the gas-phase dissociation ZrCpCl⁻ → ZrCp⁻ + Cl was studied in ωB97M-V//ωB97X-D3(BJ) (remark: not checked against measurements; a ground state's spin is unsure; spin-contaminated), where its dissociation energy at 0 K equals 5.67 eV.
The etch step (*Si)2(*SiCl)SiCl + Cl(g) → (*Si)(*SiCl)SiCl2 + *Si• (Cl• breaking the Si-Si back bond) on (2×1)-reconstructed Si(100) carrying one Cl on every dimer atom (A = 1.18 nm² per surface cell) was studied in RPBE//r2SCAN+rVV10 (remark: not checked against measurements; without the halogen atom's spin-orbit coupling), where its adsorption energy of the reactant in the initial state, negative when bound equals -0.12 eV.
Al incorporated on the Hf sublattice in monoclinic hafnium oxide (No. 14) (charge +1, spin 1, about C1 symmetry, nucleus: Hf with 7 O at 2.03 to 2.25 Å, 2.25 Å from the atom with the most spin) was studied in HSE06 (remark: a lower, rearranged state exists), where its spin-up minus spin-down electron count in the atom's Voronoi cell equals -0.020 electrons, its s contribution to the site's PAW-sphere spin magnetisation equals -0.001 electrons, its p-orbital spin population in the atom's PAW sphere equals -0.002 electrons and its d contribution to the site's PAW-sphere spin magnetisation equals -0.020 electrons.
a neutral Ar atom interacting with a second neutral Ar atom in vacuum (lowest-energy state found, with respect to the isolated atoms) was studied in scalar-relativistic CCSD(T) (remark: the same calculation in r2SCAN missed its lab check on noble gases' repulsion below 80 eV; less sure, as one determinant describes the pair poorly), where its interaction potential at an internuclear distance of 0.3 Å equals 2863.8 eV and its interaction potential at an internuclear distance of 1 Å equals 95.32 eV.
Within ωB97M-V//PBE0-D3(BJ), the gas-phase reaction Ba(allyl)2 → Ba(allyl) + allyl (remark: not checked against measurements) is found to have a bond dissociation enthalpy (BDE) at 298 K of 248.1 kJ mol⁻¹, a reaction Gibbs free energy at 298 K and 1 bar of 199 kJ mol⁻¹, a reaction Gibbs free energy at 500 K and 1 bar of 163 kJ mol⁻¹ and a reaction Gibbs free energy at 700 K and 1 bar of 128 kJ mol⁻¹.
the intermediate in the aqueous cleavage of the Si-H bond of Si(BH3⁻)(SiH3)(OH)-H (a cluster model of silicon with boron) by HF (3 further explicit waters, etchant at 1 mol/L, associative path; at this point: adduct) was studied in ωB97M-V/SMD//B3LYP-D4, where its Wiberg bond index (WBI) for the Si-H bond to the departing group equals 0.78, its intrinsic atomic orbital partial charge on the central silicon atom equals 0.86 e, its IAO charge on the leaving H equals -0.29 e and its WBI(Si–F, new bond) equals 0.32.
An In atom (bonded to 4 O; to 5 O without the defect; 2.71 Å from the defect) at an O vacancy (charge +2; the missing O was bonded to 3 In and 1 Zn; nearest metals Zn at 2.1 Å, In at 2.2 Å, In at 2.5 Å, In at 2.7 Å and Zn at 3.4 Å) in amorphous InZnO_x (In/Zn = 1/1) was studied in HSE06 on r2SCAN geometries (remark: such values missed their lab check, which had only other elements; a learned potential made the glass), where its ¹¹⁵In nuclear quadrupole coupling constant (C_Q) equals -315 MHz.
Within r2SCAN+rVV10, In-doped rocksalt GaN with 25% of the cation sites substituted (fully relaxed Ga36In12N48 supercell, one special quasi-random structure) is found to have an average QTAIM atomic charge of Ga of 1.70 e, an average QTAIM atomic charge of In of 1.69 e and an average QTAIM atomic charge of N of -1.70 e.
Within r2SCAN, a Ga atom (bonded to 4 O; to 5 O without the defect; 3.57 Å from the defect) at interstitial H (charge -1; as H on metal; nearest metals Ga at 1.5 Å, Ga at 1.9 Å, Ga at 3.1 Å, Ga at 3.6 Å and In at 3.8 Å) in amorphous In-Ga-Zn oxide (In:Ga:Zn = 2:3:1) (remark: such values missed their lab check; a learned potential made the glass; usually not the lowest form at this charge; includes a lasting rearrangement of the glass) is found to have a nuclear quadrupole coupling constant C_Q of ⁷¹Ga of -25.9 MHz and an EFG asymmetry parameter η of 0.35.
An F atom (in F5Mo; bonded to Mo) of the adsorbed product of the step MoF6 → MoF5* + F* on bare Rh(111) slab (1.01 nm⁻² coverage) was studied in r2SCAN ΔSCF on r2SCAN+rVV10 geometries (remark: not checked against measurements; the product may have lower forms), where its chemical shift of the fluorine 1s binding energy relative to fluorine bonded to molybdenum in MoF6 vapour, corrected by adding the work function of the adsorbate-free surface equals -4.14 eV, its F 1s CLS in the initial-state approximation, relative to F bonded to Mo in gas-phase MoF6, after addition of the adsorbate-free slab's work function equals -1.49 eV and its F 1s core-level shift minus its initial-state part, both relative to F bonded to Mo in gas-phase MoF6 and with the adsorbate-free surface work function added equals -2.65 eV.
the gas-phase dissociative electron attachment e⁻ + RhCp(CO)(NMe3) → RhCp(CO)⁻ + NMe3 was studied in ωB97M-V//ωB97X-D3(BJ) (remark: not checked against measurements), where its 0 K thermochemical threshold energy equals -0.02 eV.
Within r2SCAN, diffusion of the Ge(Au)-Vac(Au) complex in gold (Au) (No. 225) (path: the lowest for long-range travel) is found to have a barrier height for migration of 0.35 eV.
A Zn atom (bonded to 4 O at 1.93 to 2.01 Å) in amorphous 1:3:6 indium-gallium-zinc oxide (pristine, quenched model 2) was studied in r2SCAN (remark: such values missed their lab check; a learned potential made the glass), where its ⁶⁷Zn quadrupolar coupling constant C_Q equals 29.4 MHz and its EFG asymmetry parameter η equals 0.63.
Within r2SCAN on r2SCAN+rVV10 geometries, a surface Si atom (bonded to 3 Co, and to N of the adsorbate; 0.1 Å above the adsorbate-free surface's top heavy atom; one of 2 alike) beside intact adsorbed HfCp(NMe2)3 on adsorbate-free (111) surface of CoSi2 with Si/Co/Si as its top three atomic layers (0.91 nm⁻² coverage) is found to have a ground-state partial charge on Si from Bader analysis of 0.92 e and an atoms-in-molecules (AIM) charge on Si with the core vacancy present and its charge counted of 0.06 e.
Within ωB97X-D3(BJ), the transition state for gas-phase ligand exchange between SiBr4 and SiH3N(CH3)2 to give SiBr3N(CH3)2 and SiH3Br (singlet reaction channel) is found to have a length of the Si-Br bond being cleaved of 2.57 Å, a Mayer bond index of the breaking Si···Br bond of 0.57, a length of the Si-N bond being cleaved of 1.99 Å, a Mayer bond index of the breaking Si···N bond of 0.67, a d(Si–N) of the forming bond of 1.85 Å and a Mayer bond order (MBO) of the Si–N bond being formed of 0.88.
a free-standing ZrO2 slab (parent phase: polar orthorhombic Pca21, orientation: (101), cation layers: 8) (polar axis c, with 1 × (O²⁻ added on the positive face and O²⁻ taken off on the negative face) per 37 Å² cell) was studied in r2SCAN+rVV10 (remark: not checked against measurements; includes the effect of the field from its faces' net charge), where its surface excess energy per unit area relative to the parent crystal, averaged over both sides equals 1.979 J/m², its energy measured from that of the bulk P21/c monoclinic structure equals 607.4 meV per cation and its (E − E_bare)/N for N charge pairs placed on the film's surfaces equals -0.757 eV.
polar orthorhombic (Pca21) HfO2 with Gd on 6.25% of the cation sites and compensating vacancies on 1.56% of the O sites (stress-free, one quasi-random Hf30Gd2O63 cell) was studied in HSE06 on r2SCAN+rVV10 geometries (remark: not checked against measurements; 4f levels left out), where its calculated Eg (counting any defect levels) equals 4.91 eV.
the gas-phase reaction MoOCl4 + SiF(OSiH3)3 → Mo(OSi(OSiH3)3)Cl4F (second reactant: a molecular model of a fluoride; surface modeled: silica) was studied in transition-state theory with Eckart tunneling on ωB97M-V//ωB97X-D3(BJ) (remark: not checked against measurements), where its log10 of the reaction efficiency k/k_coll at 100 °C in the high-pressure limit equals -25.1, its log10 of the reaction efficiency k/k_coll at 200 °C in the high-pressure limit equals -21.3, its log10 of the reaction efficiency k/k_coll at 300 °C in the high-pressure limit equals -18.8 and its log10 of the reaction efficiency k/k_coll at 400 °C in the high-pressure limit equals -17.0.
An O atom (bonded to 1 Ga and 2 Zn; 3.35 Å from the defect) at interstitial H (charge -1; as a hydroxyl; nearest metals Zn at 2.6 Å, In at 2.6 Å, In at 2.7 Å, Ga at 3.0 Å and Ga at 3.1 Å) in amorphous 1:3:2 indium-gallium-zinc oxide was studied in r2SCAN (remark: not checked against measurements; a learned potential made the glass; metals trap two of the electrons, and in HSE06 such forms are almost never as stable as charge +1; without the cell's charged background, about 0.2 eV higher per unit of positive charge; with the core hole its sign may differ), where its ΔEB(O 1s, initial state) with respect to the pristine-film O average equals -0.22 eV and its change in the atom's initial-state O 1s binding energy on introducing the defect equals -0.11 eV.
Within HSE06, Fe incorporated on the Si sublattice in alpha-quartz silica (No. 154) (charge -2, spin 2, about C2 symmetry, nucleus: O with 1 Si at 1.56 Å and 1 Fe at 1.95 Å, 1.95 Å from the atom with the most spin, mean of 2 alike) is found to have a ¹⁷O HFC principal value Aii (lowest in magnitude) of -7.31 MHz, an intermediate-magnitude principal value of the ¹⁷O hyperfine tensor of -8.68 MHz, a principal component of A(¹⁷O) with the largest absolute value of -11.9 MHz and a core contribution to the ¹⁷O Fermi contact term of 1.34 MHz.
the gas-phase reaction Sn(NMe2)3(OiPr) → Sn(NMe2)3 + OiPr was studied in CCSD(T)//PBE0-D3(BJ) (remark: not checked against measurements), where its bond dissociation enthalpy (BDE) at 298 K equals 325.1 kJ mol⁻¹.
a hole-induced peroxide defect (self-trapped holes, net charge +2) in amorphous InGaZnO4 generated by melt quenching at 3 K/ps (localized within a few Å of a VBM O site, initial d(O–Zn) = 1.89, 1.94, 1.99, 2.10 Å) was studied in HSE06 (relaxed in HSE06) (remark: a learned potential made the glass; not checked against measurements, and a related check on crystals missed; one site in one model), where its (+2/0) charge transition level below the CBM equals 1.48 eV and its (+2/0) charge transition level above the VBM equals 1.09 eV.
Within ωB97X-D3(BJ), gaseous Ir(iPr-amd) (name: (N,N'-diisopropylacetamidinato)iridium) is found to have a Hirshfeld charge of the iridium atom of -0.06 e and a Hirshfeld charge on the N,N'-diisopropylacetamidinato ligand of 0.06 e.
Within PBEsol, Zr incorporated on the Al sublattice in B2 ruthenium aluminide (remark: not checked against measurements) is found to have a principal value of the isotropic elastic dipole tensor, P (positive = expansive) of 10.8 eV.